Crystal; Symmetry; Functional; Site moments (Cr) [μB]; Site moments (V) [μB]
gallium chromium vanadium oxide Ga2CrVO6; R3, rhombohedral; r2SCAN+U; 2.48; 1.55